Calculated properties

ωB97M-V/C-PCM//B3LYP-D4 predicts that the aqueous oxidation of the Ge-Ge bond of Ge(GeH3)3-GeH3 (a cluster model of germanium) by ClO⁻ (3 further explicit waters, etchant at 1 mol/L, one-step oxidation) (remark: this method missed its lab check; only the oxidant's O transfer was searched, and its Cl transfer may be much faster; ωB97M-V's barriers for Ge and SiGe are far above those from measured etch rates) has a Gibbs free energy barrier at 25 °C (largest rise from the reactants or any preceding minimum) of 114.7 kJ mol⁻¹ and a lg(k/s⁻¹) per bond from Eyring theory at 25 °C and c(etchant) = 1 mol/L of -7.3. harmonic transition-state theory on rev-vdW-DF2 predicts that the reaction SiHI3* → SiI3* + H* on Mo/Si-terminated tetragonal MoSi2(110) (remark: this method missed its lab check on barriers; it probably has a faster way to split) has a log10 of the forward rate constant in s⁻¹ at 200 °C of 8.0, a log10 of the forward rate constant in s⁻¹ at 300 °C of 8.9, a log10 of the forward rate constant in s⁻¹ at 400 °C of 9.6, a log10 k_b (s⁻¹ per site, unit coverages) at 300 °C of 6.7 and a log10 of the probability of reaction per surface impingement from the gas at 300 °C of 0.0. RPBE//rev-vdW-DF2 gives CO-precovered Rh(211) (9.4 CO per nm²) with adsorbed COOH (1.07 nm² cell) (remark: the same calculation in rev-vdW-DF2 missed its lab check on clean surfaces; the layer rearranges into a higher form than its reference, and a lower one may exist) a formation energy w.r.t. H2O(g) + CH4(g) + H2(g) of 3.07 eV and a ΔE_ads relative to the clean surface (positive = weaker adsorption) of 1.38 eV. PBEsol ΔSCF on r2SCAN geometries gives the Si-C pair (Si_Hf–C_O) in ordered Hf0.5Zr0.5O2 (Pc) (polar orthorhombic phase, Hf and Zr in alternate (001) planes, charge +2, on the O site with 2 Hf at 2.12 to 2.24 Å and 2 Zr at 2.15 to 2.26 Å, atom: Si with 4 O at 1.69 to 1.90 Å and 1 C at 1.87 Å, part of the defect) (remark: such values missed their lab check; the frozen core may make Si's shifts 10 to 20% too large) a Si 2p binding energy minus that of silicon substituting for hafnium in charge state 0 of -0.46 eV. RPBE predicts that diffusion of Mg along the Σ9 (221)[1-10] symmetric tilt grain boundary of fcc Cu (remark: the same calculation in r2SCAN missed its lab check) has a Q along [1-10] (formation + migration) of 0.72 eV and a Q along [11-4] (formation + migration) of 1.14 eV. HSE06 predicts that the vacancy-S pair (V_B–S_N) in boron nitride (F-43m) (charge +1, spin 1/2, about Cs symmetry, nucleus: N with 3 B at 1.53 to 1.56 Å, 2.86 Å from the atom with the most spin) (remark: may be spin-contaminated) has an isotropic hyperfine parameter A_iso of ¹⁴N of -52.2 MHz, a ¹⁴N dipolar HFCC A_dip (A∥ = A_iso + 2A_dip) of -29.5 MHz, an e²Qq/h (¹⁴N) of 2.53 MHz, an asymmetry parameter of the electric-field-gradient (EFG) tensor of 0.08, an atomic spin population (Voronoi partitioning) of -0.526 electrons and a s-projected spin magnetization within the atom's PAW sphere of -0.025 electrons. r2SCAN ΔSCF gives an O atom (neighbours Ga at 1.83 Å (which has 4 O), In at 2.18 Å (6 O), In at 2.21 Å (6 O); 3.71 Å from the defect) at an O vacancy with one H 2.3 Å away (charge -1; as H on metal; the missing O was bonded to 1 In and 2 Ga; the metals nearest to the vacant site are Ga at 1.5 Å, Zn at 1.6 Å, Zn at 2.3 Å, Ga at 2.5 Å and Ga at 3.0 Å) in amorphous form of InGaZnO4 (remark: not checked against measurements; a learned potential made the glass; metals trap two of the electrons, and in HSE06 such forms are almost never as stable as charge +1; without the cell's charged background, about 0.2 eV higher per unit of positive charge) a XPS chemical shift ΔE_b of the O 1s level relative to its mean in the defect-free film of -0.12 eV. PBEsol on rescaled r2SCAN geometries predicts that a free-standing 0.47 nm diameter [100] nanowire of Ni2Si (Pnma) (8 atoms per repeat, as Ni5Si3) (remark: functionals differ widely on its moments) has an electronic density of states at the Fermi energy, N(E_F) of 0.875 states/(eV atom). r2SCAN-D4//ωB97X-D3(BJ) gives the gas-phase reaction VOCl3 + SiH3N(CH3)2 → VO(N(CH3)2)Cl2 + SiH3Cl (remark: not checked against measurements) an enthalpy change of the reaction at 298 K of -59.8 kJ mol⁻¹. ωB97X-D3(BJ) gives the transition state of the gas-phase protolysis TaH2Cp2F + HF → TaHCp2F2 + H2 (singlet path) an unsigned imaginary frequency ν_i of 608 cm^-1, a length of the additional Ta-H bond between the two reactants of 2.11 Å, a Ta-H Mayer bond order (extra bond between the reactants) of 0.16 and a Hirshfeld fragment charge (first reactant) of 0.21 e. LDA gives the SnS-type SnSe monolayer (at -4% biaxial strain, in a form that is relaxed from a start with the two planes slid opposite ways, and the metals close together between the chalcogens, on the polar form's lattice) (remark: not checked against measurements; the gap closes, so it's sensitive to the k-mesh; it has no polar well) an energy relative to the polar phase of 309.44 meV per 4-atom cell. r2SCAN+rVV10 on rescaled rev-vdW-DF2 geometries predicts that O out-diffusion at Si-terminated ZrSi2(021) (axes c < a < b, the most weakly bound atom of an adsorbed layer of 9.8 O atoms/nm² (6 per cell), with the others left on the surface, from its most stable site 2.58 to 5.16 Å deep to that up to 2.58 Å deep) (remark: not checked against measurements) has an overall energy barrier without zero-point correction of 1.15 eV. HSE06 predicts that Ti-alloyed polar Pca2₁ Hf0.75Zr0.25O2 with Ti on 3.12% of cation sites (stress-free, one quasi-random Hf23Zr8TiO64 cell) (remark: not checked against measurements) has a K_VRH of 198 GPa and a shear modulus G (VRH) of 112 GPa. HSE06 predicts that Hf-site vanadium in monoclinic hafnium dioxide (P21/c) (charge -2, spin 3/2, about C1 symmetry, nucleus: O with 3 Hf at 2.07 to 2.12 Å, 2.67 Å from the atom with the most spin) has a ¹⁷O HFC principal value A_ii (lowest in magnitude) of -6.02 MHz, a principal component of A(¹⁷O) with the second-largest magnitude of -6.19 MHz, an oxygen-17 hyperfine interaction tensor eigenvalue farthest from zero of -9.38 MHz and a core contribution to the ¹⁷O Fermi contact term of 0.60 MHz. binary-encounter-Bethe (BEB) theory on G0W0 levels//ωB97X-D3(BJ) predicts that gaseous InCl3(OH2) (name: aquatrichloroindium) (remark: not checked against measurements) has an electron energy at the peak of the ionisation cross section of 74 eV. r2SCAN+rVV10 gives an N atom (in C6H18N3Ti; bonded to 2 C and Ti, and to Co of the surface) of the adsorbed product of the step Ti(NMe2)4 → Ti(NMe2)3* + NMe2* on bare Co(0001) (coverage 1.19 per nm²) (remark: the product may have lower forms) a min. N-C bond distance of 1.46 Å, a largest bonded N–C distance of 1.47 Å, an interatomic distance between bonded N and Ti atoms of 2.03 Å, a d(N–Co_surf) of 2.10 Å and a height h above the top non-H atom of the adsorbate-free slab of 2.4 Å. G0W0@ωB97X-D3(BJ)//ωB97X-D3(BJ) gives gaseous SnMe3(Me-amd) (name: (N,N'-dimethylacetamidinato)trimethyltin) (remark: not checked against measurements) a negative of the energy of occupied level 14 relative to vacuum, counted from the highest, degenerate levels grouped of 15.5 eV, a negative of the energy of occupied level 15 relative to vacuum, counted from the highest, degenerate levels grouped of 16.1 eV, a negative of the energy of occupied level 16 relative to vacuum, counted from the highest, degenerate levels grouped of 17.4 eV, a negative of the energy of occupied level 17 relative to vacuum, counted from the highest, degenerate levels grouped of 21.1 eV, a negative of the energy of occupied level 18 relative to vacuum, counted from the highest, degenerate levels grouped of 21.5 eV and a negative of the energy of occupied level 19 relative to vacuum, counted from the highest, degenerate levels grouped of 22.0 eV. r2SCAN on HSE06 geometries gives Si-site Ni in zinc-blende Si0.5Ge0.5 (F-43m) (an ordered alloy, charge +1, spin 1/2, about C3v symmetry, nucleus: Si with 4 Ge at 2.39 to 2.41 Å, 3.94 Å from the atom with the most spin, mean of 3 alike) (remark: sensitive to the k-mesh) an atomic spin population (Voronoi partitioning) of 0.033 electrons. r2SCAN+rVV10 predicts that the reaction Ca-O + H2 → Ca-H + H-O of one molecule with one Ca-O bond in amorphous CaMgSi2O6 network (at one 2.33 Å bond picked as typical, with the attacked Ca bonded to 8 O, and the leaving O to 1 Si, 1 Mg and 2 Ca at angles of 84°, 91° and 140° to the bond) (remark: this method missed its lab check on reaction energies; a learned potential made the glass; other bonds change too; the search is unsure in glasses with a metal) has an energy change on reaction, starting from the free gas and the gas-free glass (negative when favoured) of 1.94 eV. RPBE//rev-vdW-DF2 gives the reaction RhCl2* → RhCl* + Cl* on Al/Rh-terminated RhAl(110) precovered with 4.9 I per nm² (1.01 nm² cell) (remark: the saddle has no imaginary mode on a rigid slab) a barrier height from the adsorbed reactant to the transition state of 0.27 eV, an activation energy of the reverse reaction from the separately adsorbed products of 0.71 eV and a transition-state energy relative to that on the clean surface, both referenced to the gas phase of 1.29 eV. r2SCAN predicts that an O atom (bonded to 1 Ga and 3 Zn; 2.58 Å from the defect) at interstitial H (charge -1; as H on metal; nearest metals Zn at 1.7 Å, Zn at 1.7 Å, Ga at 2.6 Å, Ga at 3.0 Å and Zn at 3.6 Å) in amorphous In-Ga-Zn oxide (In:Ga:Zn = 1:3:2) (remark: such values missed their lab check; a learned potential made the glass; usually not the lowest form at this charge) has a ¹⁷O QCC (C_Q) of 2.50 MHz and an EFG tensor asymmetry of 0.86. r2SCAN+rVV10 predicts that a 5-atom Co cluster on bare rutile TiO2(110) (lowest form found, unreacted with the surface) (remark: this method missed its lab check; an atom lies within the surface; includes the cost of raising sunken adatoms to the surface; depends on the slab's thickness) has an island binding energy per atom with respect to well-separated adatoms (> 0 if bound) of -0.03 eV and a single-atom removal energy, referenced to an isolated adatom on the surface of 0.35 eV. r2SCAN gives Ir interstitial in a-TiSi2O6 (charge -1, mean over cells' lowest sites) (remark: this method missed its lab check; a learned potential made the glass) a shortest Ir–X distance (X = any atom) of 1.93 Å. r2SCAN predicts that an O atom (bonded to 1 In, 1 Ga and 2 Zn; 3.64 Å from the defect) at an O vacancy holding one H (charge +1; as H on metal; the missing O was bonded to 3 In and 1 Zn; nearest metals Zn at 1.9 Å, In at 2.1 Å, In at 2.2 Å, In at 2.8 Å and Zn at 3.0 Å) in amorphous In-Ga-Zn oxide (In:Ga:Zn = 5:1:3) (remark: such values missed their lab check; a learned potential made the glass) has a ¹⁷O QCC (C_Q) of 2.24 MHz and an EFG tensor asymmetry of 0.51.